First-principles data

Calculations on Nb3Fe3B in Fd-3m with DFT-r2SCAN yield a maximum local moment m_max of 2.72 Bohr magnetons, a magnetisation μ_0M of 0.71 T, a magnitude of the spin polarisation of the Fermi-level density of states of 7 % and an E(lowest non-FM order) − E(FM) of 158 meV per magnetic atom.
With DFT-r2SCAN, we obtain for the (11-20) surface of CaMgMnP2 in No. 156 a surface energy per unit area of 1.05 J/m^2.
With DFT-r2SCAN, we obtain for ZnBe5N4 in No. 59 a volume per atom of 7.8 A^3/atom.
Calculations on FeMoF6 in No. 74 with r2SCAN+U yield a B_0 of 48 GPa.
Calculations on V12Mo3C14 in No. 193 with DFT-r2SCAN yield a net spin moment of 0.00 μB/atom.
With DFT-r2SCAN, we obtain for the (211) surface of Rb3AgO in No. 221 (remark: may be polar) a surface energy per unit area of 0.23 J/m^2.
Calculations on Rb2CuPd2S4 in Fmmm with r2SCAN+rVV10 yield a volumetric mass density of 4.47 g cm⁻³, an E_compound − E_competing phases of 33 meV atom⁻¹ and an atomization energy per atom of 3.78 eV/atom.
Calculations on SrLaCuMnO6 in No. 146 with r2SCAN+U yield a maximum local moment m_max of 2.59 Bohr magnetons, a magnetisation μ_0M of 0.00 T and an E(lowest non-FM order) − E(FM) of -15 meV per magnetic atom.
With r2SCAN+rVV10, we obtain for AuWSe3 in P-1 a net spin moment of 0.00 μB/atom.
With r2SCAN+rVV10, we obtain for TaPtTe3 in R-3m a net spin moment of 0.00 μB/atom.
With r2SCAN+rVV10, we obtain for SnW2Se6 in P3 a volume per atom of 23.4 A^3/atom.
Calculations on potassium aurate in No. 53 with DFT-r2SCAN yield a calculated E_g of 1.17 eV.
Calculations on SrHf2CoP4 in P21/m with r2SCAN+rVV10 (remark: the magnetic order is undecided) yield a net spin moment of 0.05 μB/atom.
Calculations on Cs4(OH)I3 in P4mm with DFT-r2SCAN yield a net spin moment of 0.00 μB/atom.
With DFT-r2SCAN, we obtain for Ca3RhBi3 in Pnma a volume per atom of 30.0 A^3/atom.
Calculations on Cr5Nb2W2O18 in P42nm with r2SCAN+U yield a maximum local moment m_max of 2.48 Bohr magnetons, a magnetisation μ_0M of 0.16 T and an E(lowest non-FM order) − E(FM) of -7 meV per magnetic atom.